First-principles data

[r2SCAN] NbC (space group Fm-3m, cubic), under [110] uniaxial tensile stress (remark: past the first instability in r2SCAN): d(Nb–C) of the most stretched bond at tensile strain ε = 25% = 2.468 Å, d(Nb–C) of the most stretched bond at tensile strain ε = 27.5% = 2.496 Å, d(Nb–C) of the most stretched bond at tensile strain ε = 30% = 2.526 Å, d(Nb–C) of the most stretched bond at tensile strain ε = 32.5% = 2.556 Å, d(Nb–C) of the most stretched bond at tensile strain ε = 35% = 2.587 Å, d(Nb–C) of the most stretched bond at tensile strain ε = 37.5% = 2.618 Å